Simulation summary

r2SCAN+rVV10 gives one Mn atom on free-standing monolayer 1T-PtSe2 with one Pt vacancy (remark: this method missed its lab check; may not be converged; the atom pulls one of the sheet's from its place; a much deeper state that heals the lattice may be missing) a binding energy (at its deepest site, against the free atom, positive if bound) of 7.56 eV, an energy relative to bulk Mn (at its deepest site) of -4.10 eV and an energy relative to an adatom on the pristine sheet (at its deepest site) of -5.49 eV. HSE06+rVV10 on r2SCAN+rVV10 geometries predicts that one Li atom on free-standing monolayer 1H-MoS2 with two neighbouring empty S columns (remark: the same calculation in r2SCAN+rVV10 missed its lab check) has a binding energy (at its deepest site, against the free atom, positive if bound) of 3.19 eV, an energy relative to the free atom (at the transition state for passing through) of -1.00 eV, an energy relative to an adatom on the pristine sheet (at its deepest site) of -1.26 eV and an energy relative to an adatom on the pristine sheet (at the transition state for passing through) of 0.93 eV. HSE06+rVV10 on r2SCAN+rVV10 geometries gives single Ru atom on freestanding 1T-TiS$_2$ monolayer with two S vacancies at nearest sites on opposite faces (remark: the same calculation in r2SCAN+rVV10 missed its lab check; includes a lasting relaxation of the sheet; the empty opening is metastable) a binding energy (at its deepest site, against the free atom, positive if bound) of 4.67 eV, an energy relative to the free atom (at the transition state for passing through) of -3.61 eV, an energy relative to an adatom on the pristine sheet (at its deepest site) of -0.17 eV and an energy relative to an adatom on the pristine sheet (at the transition state for passing through) of 0.89 eV. rev-vdW-DF2 on r2SCAN+rVV10 geometries gives one manganese atom on an unsupported, defect-free monolayer of 1T-HfS$_2$ (remark: the same calculation in r2SCAN+rVV10 missed its lab check; may not be converged) a binding energy (at its deepest site, against the free atom, positive if bound) of 2.56 eV and an energy relative to the free atom (at the transition state for passing through) of 0.14 eV. HSE06+rVV10 on r2SCAN+rVV10 geometries predicts that single Hf atom on freestanding 1T-ZrS$_2$ monolayer with one S vacancy in the top S layer (remark: the same calculation in r2SCAN+rVV10 missed its lab check; a lower state that displaces an atom of the sheet isn't counted; a site away from the opening is lower) has a binding energy (at its deepest site, against the free atom, positive if bound) of 5.91 eV and an energy relative to an adatom on the pristine sheet (at its deepest site) of -0.52 eV. PBEsol on rescaled r2SCAN geometries gives a pair of substitutional fluorine atoms on the Cu sublattice of copper [Fm$\bar{3}$m, No. 225] (separated by 2.53 Å, their lattice sites by 3.57 Å, 4 host atoms adjacent to both, 108-site supercell) (remark: the same calculation in r2SCAN missed its lab check on indium's pairs in Cu and Ag) a binding energy (positive if they attract) of 0.348 eV. r2SCAN+rVV10 gives Zn adatom on free-standing 1L 1H-MoS$_2$ with a V_Mo + 3V_S defect complex of adjacent sites, cut from the upper face (remark: this method missed its lab check) a binding energy (at its deepest site, against the free atom, positive if bound) of 1.85 eV, an energy relative to bulk Zn (at its deepest site) of -0.16 eV and an energy relative to an adatom on the pristine sheet (at its deepest site) of -1.65 eV. rev-vdW-DF2 on r2SCAN+rVV10 geometries gives one Mg atom on free-standing monolayer h-BN with a divacancy (remark: the same calculation in r2SCAN+rVV10 missed its lab check) a binding energy (at its deepest site, against the free atom, positive if bound) of 5.31 eV, an energy relative to the free atom (at the transition state for passing through) of -5.06 eV, an energy relative to an adatom on the pristine sheet (at its deepest site) of -5.16 eV and an energy relative to an adatom on the pristine sheet (at the transition state for passing through) of -4.91 eV. r2SCAN+rVV10 predicts that one molybdenum atom on free-standing monolayer 1H-WSe$_2$ with oxygen in place of one selenium of the upper face (remark: this method missed its lab check; a lower state that displaces an atom of the sheet isn't counted) has a binding energy (at its deepest site, against the free atom, positive if bound) of 1.67 eV, an energy relative to bulk Mo (at its deepest site) of 4.32 eV and an energy relative to an adatom on the pristine sheet (at its deepest site) of -0.95 eV. PBEsol on rescaled r2SCAN geometries predicts that the Cu-F complex (substitutional Cu and off-center substitutional F on two Al sites) in aluminium [Fm$\bar{3}$m, No. 225] (108-site cell, d$_{pair}$ = 3.34 Å, site-to-site distance 2.82 Å, 1 host neighbor in common, CN(F–Al) = 3) (remark: the same calculation in r2SCAN missed its lab check on indium's pairs in Cu and Ag; takes r2SCAN's k-mesh correction, which is too large for this functional; may include binding to the vacancy beside F; may not be converged with the k-mesh) has a binding energy (positive if they attract) of 0.070 eV. HSE06+rVV10 on r2SCAN+rVV10 geometries gives one Cr atom on free-standing monolayer 1H-MoSe2 with one Se vacancy in the upper face (remark: the same calculation in r2SCAN+rVV10 missed its lab check) a binding energy (at its deepest site, against the free atom, positive if bound) of 3.02 eV, an energy relative to the free atom (at the transition state for passing through) of 0.52 eV, an energy relative to an adatom on the pristine sheet (at its deepest site) of -1.99 eV and an energy relative to an adatom on the pristine sheet (at the transition state for passing through) of 1.55 eV. HSE06+rVV10 on r2SCAN+rVV10 geometries gives single Na atom on freestanding 1H-WSe$_2$ monolayer with one Se vacancy in the top Se layer (remark: the same calculation in r2SCAN+rVV10 missed its lab check) a binding energy (at its deepest site, against the free atom, positive if bound) of 2.08 eV, an energy relative to the free atom (at the transition state for passing through) of 4.19 eV, an energy relative to an adatom on the pristine sheet (at its deepest site) of -1.35 eV and an energy relative to an adatom on the pristine sheet (at the transition state for passing through) of 4.92 eV. rev-vdW-DF2 on r2SCAN+rVV10 geometries gives one Ga atom on free-standing graphene with a Stone-Wales defect (remark: the same calculation in r2SCAN+rVV10 missed its lab check) a binding energy (at its deepest site, against the free atom, positive if bound) of 1.62 eV, an energy relative to the free atom (at the transition state for passing through) of 3.58 eV, an energy relative to an adatom on the pristine sheet (at its deepest site) of -0.60 eV and an energy relative to an adatom on the pristine sheet (at the transition state for passing through) of 4.59 eV. RPBE on r2SCAN+rVV10 geometries gives Ru adatom on free-standing 1H-phase MoS$_2$ monolayer under 6% biaxial tension with a top-face and a bottom-face S vacancy placed as close as possible (remark: the same calculation in r2SCAN+rVV10 missed its lab check) a binding energy (at its deepest site, against the free atom, positive if bound) of 5.70 eV, an energy relative to the free atom (at the transition state for passing through) of -4.94 eV, an energy relative to an adatom on the pristine sheet (at its deepest site) of -3.12 eV and an energy relative to an adatom on the pristine sheet (at the transition state for passing through) of -2.36 eV. r2SCAN+rVV10 predicts that one copper atom on free-standing monolayer 1H-WSe$_2$ with oxygen in place of one selenium of the upper face (remark: this method missed its lab check) has a binding energy (at its deepest site, against the free atom, positive if bound) of 1.32 eV, an energy relative to the free atom (at the transition state for passing through) of 1.15 eV, an energy relative to bulk Cu (at its deepest site) of 2.82 eV, an energy relative to bulk Cu (at the transition state for passing through) of 5.28 eV, an energy relative to an adatom on the pristine sheet (at its deepest site) of 0.00 eV and an energy relative to an adatom on the pristine sheet (at the transition state for passing through) of 2.47 eV. RPBE on r2SCAN+rVV10 geometries gives Cu adatom on free-standing 1H-phase MoS$_2$ monolayer under 4% biaxial tension with a top-face and a bottom-face S vacancy placed as close as possible (remark: the same calculation in r2SCAN+rVV10 missed its lab check) a binding energy (at its deepest site, against the free atom, positive if bound) of 2.50 eV, an energy relative to the free atom (at the transition state for passing through) of -1.13 eV, an energy relative to an adatom on the pristine sheet (at its deepest site) of -1.39 eV and an energy relative to an adatom on the pristine sheet (at the transition state for passing through) of -0.03 eV. RPBE on r2SCAN+rVV10 geometries predicts that one Ti atom on an ideal, vacancy-free GaS ML membrane (freestanding) (remark: the same calculation in r2SCAN+rVV10 missed its lab check; a lower state that displaces an atom of the sheet isn't counted) has a binding energy (at its deepest site, against the free atom, positive if bound) of 1.93 eV. RPBE on r2SCAN+rVV10 geometries predicts that one Ca atom on an ideal, vacancy-free InSe ML membrane (freestanding) (remark: the same calculation in r2SCAN+rVV10 missed its lab check) has a binding energy (at its deepest site, against the free atom, positive if bound) of 2.66 eV. rev-vdW-DF2 on r2SCAN+rVV10 geometries gives an Na atom adsorbed on free-standing defective graphene with a tetravacancy, one C and its first-neighbour shell being absent (remark: the same calculation in r2SCAN+rVV10 missed its lab check) a binding energy (at its deepest site, against the free atom, positive if bound) of 2.35 eV, an energy relative to the free atom (at the transition state for passing through) of -1.49 eV, an energy relative to an adatom on the pristine sheet (at its deepest site) of -1.64 eV and an energy relative to an adatom on the pristine sheet (at the transition state for passing through) of -0.78 eV. rev-vdW-DF2 on r2SCAN+rVV10 geometries predicts that one Sn adatom on free-standing graphene containing a V3 triple vacancy (remark: the same calculation in r2SCAN+rVV10 missed its lab check) has a binding energy (at its deepest site, against the free atom, positive if bound) of 4.45 eV, an energy relative to the free atom (at the transition state for passing through) of -3.45 eV, an energy relative to an adatom on the pristine sheet (at its deepest site) of -3.98 eV and an energy relative to an adatom on the pristine sheet (at the transition state for passing through) of -2.98 eV. HSE06+rVV10 on r2SCAN+rVV10 geometries gives single Pd atom on freestanding graphene containing a C monovacancy at 4% biaxial tension (remark: the same calculation in r2SCAN+rVV10 missed its lab check) a binding energy (at its deepest site, against the free atom, positive if bound) of 6.04 eV and an energy relative to an adatom on the pristine sheet (at its deepest site) of -4.60 eV. RPBE on r2SCAN+rVV10 geometries gives single antimony adatom on a suspended pristine graphene membrane (remark: the same calculation in r2SCAN+rVV10 missed its lab check) a binding energy (at its deepest site, against the free atom, positive if bound) of -0.09 eV and an energy relative to the free atom (at the transition state for passing through) of 11.37 eV. HSE06+rVV10 on r2SCAN+rVV10 geometries predicts that W adatom on free-standing 1L 1H-MoS$_2$ with a V_Mo + 3V_S defect complex of adjacent sites, cut from the upper face (remark: the same calculation in r2SCAN+rVV10 missed its lab check) has a binding energy (at its deepest site, against the free atom, positive if bound) of 9.09 eV, an energy relative to the free atom (at the transition state for passing through) of -8.49 eV, an energy relative to an adatom on the pristine sheet (at its deepest site) of -7.25 eV and an energy relative to an adatom on the pristine sheet (at the transition state for passing through) of -6.66 eV. rev-vdW-DF2 on r2SCAN+rVV10 geometries gives one Re atom on free-standing pristine monolayer InSe (remark: the same calculation in r2SCAN+rVV10 missed its lab check; a second code binds it more weakly) a binding energy (at its deepest site, against the free atom, positive if bound) of 3.79 eV.